Crystal  Space group  System  Functional  Result
B$_{2}$C$_{4}$Li  Amm2  -  PBE  N(E) within ~0.4 eV of E$_{F}$ 0.210 states/eV per atom
C$_{2}$NbTa(110) surface  P4/mmm  film thickness 6.7 Å  PBEsol  E$_{vac}$ − E$_{F}$ 3.5 eV